First-principles data

[r2SCAN+U] CrF2 in C2/c: net spin moment = 0.00 μB per atom
[r²SCAN] GaNi2OF5 in I4_1md, no. 109: ρ = 5.08 g/cm3, signed distance to the hull of all other phases (positive above) = 54 meV atom⁻¹, energy of cohesion = 4.42 eV/atom